Calculated properties

compound; symmetry; system; theory; surface energy [J/m2]
ScInZnSe3; Cmcm; (110) surface, 3.7 Å film; hybrid DFT (HSE06); 0.5